Calculated properties

Crystal	Space group	Case	Theory	Remark	Result
monoclinic zirconia	P2₁/c	oxygen monovacancy (V_O), fourfold-coordinated O site, +2 charge state, free-carrier scattering neglected, defect concentration 1×10²⁰ cm⁻³, directionally averaged	HSE06 (partly with r2SCAN force constants) + T-matrix and Boltzmann transport	the same calculation in r2SCAN missed its lab check on dopants that give free carriers; the defect's scattering is probably a little low; the host's anharmonic force constants fit less well than usual; a lower structure may have been missed; this charge state may not be the stable one	relative lowering of the 300 K lattice thermal conductivity 17 %; thermal resistivity increment ΔW (300 K) 20 m K/kW
wurtzite beryllium oxide	P6₃mc	As interstitial (Asᵢ), q = +3, defect density 1×10²⁰ cm⁻³, without phonon-carrier scattering, orientational average	PBEsol (partly with r2SCAN force constants) + T-matrix and Boltzmann transport	the same calculation in r2SCAN missed its lab check on dopants that give free carriers; the defect's scattering is probably a little low	relative lowering of the 300 K lattice thermal conductivity 74 %; thermal resistivity increment ΔW (300 K) 7.6 m K/kW
indium gallium zinc oxide	R3m	substitutional Ce impurity at the Ga site (Ce_{Ga}), ordered structure, charge state +1, phonon-carrier scattering neglected, defect concentration 1×10²⁰ cm⁻³, directionally averaged	r2SCAN + T-matrix and Boltzmann transport	this method missed its lab check on dopants that give free carriers; the defect's scattering is probably a little low; the real, disordered material conducts heat much less well; probably a little high, from the phonon mesh	relative lowering of the 300 K lattice thermal conductivity 21 %; thermal resistivity increment ΔW (300 K) 11 m K/kW
β-silicon nitride	-	substitutional As impurity at the Si site (As_{Si}), orientationally averaged, 1×10²⁰ cm⁻³ defects in the -3 charge state, As displaced on relaxation into an interstitial–vacancy-like pair, without phonon–carrier scattering	HSE06 (partly with r2SCAN force constants) + T-matrix and Boltzmann transport	the same calculation in r2SCAN missed its lab check on dopants that give free carriers; the defect's scattering is probably a little low; this method makes the pure crystal's conductivity far too high; a defect's relative effect may be much too large	relative lowering of the 300 K lattice thermal conductivity 70 %
wurtzite ZnO	P63mc	Ce on Zn's site, charge +2, no free-carrier scattering, 1e20 defects/cm³, averaged over directions	PBEsol (partly with r2SCAN force constants) + T-matrix and Boltzmann transport	the same calculation in r2SCAN missed its lab check on dopants that give free carriers; the defect's scattering is probably a little low	relative lowering of the 300 K lattice thermal conductivity 53 %; thermal resistivity increment ΔW (300 K) 24 m K/kW
4H-silicon carbide	-	substitutional Ca impurity at the C site (Ca_{C}), 4H, h-site C, charge +3, 1 unpaired electron, Ca off-site, no free-carrier scattering, 1×10²⁰ cm⁻³, direction-averaged	r2SCAN + T-matrix and Boltzmann transport	this method missed its lab check on dopants that give free carriers; the defect's scattering is probably a little low; leaves out scattering by the defect's spin or reorientation; may not be converged in the phonon mesh; rough, as its electronic state depends on the k-points	relative lowering of the 300 K lattice thermal conductivity 69 %; thermal resistivity increment ΔW (300 K) 5.1 m K/kW
wurtzite gallium nitride	P6₃mc	substitutional Re impurity at the Ga site (Re_{Ga}), q = +2, S = 2/2, n_def = 1×10²⁰ cm⁻³, without phonon–carrier scattering, orientational average	r2SCAN + T-matrix and Boltzmann transport	this method missed its lab check on dopants that give free carriers; the defect's scattering is probably a little low; leaves out scattering by the defect's spin or reorientation	relative lowering of the 300 K lattice thermal conductivity 63 %; thermal resistivity increment ΔW (300 K) 7.0 m K/kW
c-indium oxide	-	substitutional B impurity at the O site (B_{O}), charge state +5, off-site B (interstitial–vacancy-like), free-carrier scattering neglected, defect concentration 1×10²⁰ cm⁻³	PBEsol (partly with r2SCAN force constants) + T-matrix and Boltzmann transport	the same calculation in r2SCAN missed its lab check on dopants that give free carriers; the defect's scattering is probably a little low	relative lowering of the 300 K lattice thermal conductivity 37 %; thermal resistivity increment ΔW (300 K) 45 m K/kW
zinc-blende InAs	F-43m	Gd on In's site, neutral, 1e20 defects/cm³	r2SCAN + T-matrix and Boltzmann transport	this method missed its lab check; the host's gap nearly or wholly closes in this functional	relative lowering of the 300 K lattice thermal conductivity 48 %; thermal resistivity increment ΔW (300 K) 39 m K/kW
zinc-blende indium phosphide	F-43m	Ni interstitial (Niᵢ), charge state +1, 1 unpaired electron, free-carrier scattering neglected, defect concentration 1 × 10²⁰ cm⁻³	r2SCAN + T-matrix and Boltzmann transport	this method missed its lab check on dopants that give free carriers; the defect's scattering is probably a little low; leaves out scattering by the defect's spin or reorientation	relative lowering of the 300 K lattice thermal conductivity 60 %; thermal resistivity increment ΔW (300 K) 24 m K/kW
w-aluminum nitride	-	Cr interstitial (Crᵢ), q = +3, S = 3/2, n_def = 1×10²⁰ cm⁻³, without phonon–carrier scattering, orientational average	r2SCAN + T-matrix and Boltzmann transport	this method missed its lab check on dopants that give free carriers; the defect's scattering is probably a little low; leaves out scattering by the defect's spin or reorientation	relative lowering of the 300 K lattice thermal conductivity 59 %; thermal resistivity increment ΔW (300 K) 4.1 m K/kW
zinc-blende gallium antimonide	F-43m	antimony monovacancy (V_Sb), q = +1, defect density 1×10²⁰ cm⁻³, without phonon-carrier scattering	PBEsol (partly with r2SCAN force constants) + T-matrix and Boltzmann transport	the same calculation in r2SCAN missed its lab check on dopants that give free carriers; the defect's scattering is probably a little low; from a small supercell, whose images affect the defect strongly; the host's gap nearly or wholly closes in this functional; a lower structure may have been missed; this charge state may not be the stable one	relative lowering of the 300 K lattice thermal conductivity 73 %; thermal resistivity increment ΔW (300 K) 90 m K/kW
zinc-blende aluminum antimonide	-	substitutional Fe impurity at the Al site (Fe_{Al}), charge state 0, 5 unpaired spins, defect concentration 1e20 cm⁻³	PBEsol (partly with r2SCAN force constants) + T-matrix and Boltzmann transport	the same calculation in r2SCAN missed its lab check; leaves out scattering by the defect's spin or reorientation	relative lowering of the 300 K lattice thermal conductivity 34 %; thermal resistivity increment ΔW (300 K) 12 m K/kW
zinc-blende ZnSe	F-43m	Si on Zn's site, charge +2, no free-carrier scattering, 1e20 defects/cm³	PBEsol (partly with r2SCAN force constants) + T-matrix and Boltzmann transport	the same calculation in r2SCAN missed its lab check on dopants that give free carriers; the defect's scattering is probably a little low	relative lowering of the 300 K lattice thermal conductivity 21 %; thermal resistivity increment ΔW (300 K) 15 m K/kW
beta-Ga2O3	C2/m	Si on O's site, threefold (two tetrahedral Ga neighbors) O site, neutral, Si relaxed off the site, 1e20 defects/cm³, averaged over directions	PBEsol (partly with r2SCAN force constants) + T-matrix and Boltzmann transport	the same calculation in r2SCAN missed its lab check; probably a little high, from the phonon mesh	relative lowering of the 300 K lattice thermal conductivity 23 %; thermal resistivity increment ΔW (300 K) 17 m K/kW
zinc-blende AlP	F-43m	Ru on Al's site, charge +1, no free-carrier scattering, 1e20 defects/cm³	PBEsol (partly with r2SCAN force constants) + T-matrix and Boltzmann transport	the same calculation in r2SCAN missed its lab check on dopants that give free carriers; the defect's scattering is probably a little low	relative lowering of the 300 K lattice thermal conductivity 50 %; thermal resistivity increment ΔW (300 K) 12 m K/kW
alpha-aluminium oxide	R-3c, no. 167	bismuth replacing aluminum, defects of charge +2 at 1×10²⁰ cm⁻³, no scattering by free electrons or holes, mean over crystal directions	PBEsol (partly with r2SCAN force constants) + T-matrix and Boltzmann transport	the same calculation in r2SCAN missed its lab check on dopants that give free carriers; the defect's scattering is probably a little low; may not be converged in the phonon mesh	relative lowering of the 300 K lattice thermal conductivity 36 %; thermal resistivity increment ΔW (300 K) 16 m K/kW